| Crystal | Case | Method | Result |
|---|---|---|---|
| Si | Cr_Si, most stable geometry for each charge state | HSE06 | isotropic principal value of the elastic dipole (positive if it expands the crystal) (charge 0) 3.1 eV |
| Ge | Co_Ge, most stable geometry for each charge state | r2SCAN | isotropic principal value of the elastic dipole (positive if it expands the crystal) (charge -2, Fermi level at the valence band top) -1.2 eV |